Task: estimate the PBEsol result for trimagnesium dinitride(112̄0) surface in R3̄c (film 10.8 angstroms in thickness).
Answer: computed minimum direct energy gap 0.526 eV
Measurements on bulk Mg3N2 (anti-bixbyite, Ia-3) find a band gap of 2.8 eV.

Task: estimate the PBEsol result for BiNaK₂ in P6₃/mmc (remark: doubtful: the gap is so narrow that the bands may be crossed or inverted).
Answer: computed minimum direct energy gap 0.024 eV